First-principles data

Tm<sub>2</sub>Cu(SO<sub>4</sub>)<sub>2</sub>(TeO<sub>3</sub>)<sub>2</sub> (P-1), 600 K by DFT-r2SCAN -> Λ<sub>median</sub> of heat-carrying phonons 7.4 nm, κ-weighted median phonon speed 2.3 km s⁻¹, median phonon lifetime (heat-carrying modes) 3.0 ps
Mg(VO)2(PO4)2 (C2/m), at 600 K by r2SCAN+U -> Λ<sub>median</sub> of heat-carrying phonons 9.8 nm, κ-weighted median phonon speed 3.5 km s⁻¹, median phonon lifetime (heat-carrying modes) 2.5 ps
AgMnV2O7 (C2), at 300 K by r2SCAN+U -> Λ<sub>median</sub> of heat-carrying phonons 1.2 nm, κ-weighted median phonon speed 2.0 km s⁻¹, median phonon lifetime (heat-carrying modes) 0.73 ps
BaCuS<sub>3</sub> (P2<sub>1</sub>), 300 K by r2SCAN+rVV10 -> Λ<sub>median</sub> of heat-carrying phonons 30 nm, κ-weighted median phonon speed 1.8 km s⁻¹, median phonon lifetime (heat-carrying modes) 14 ps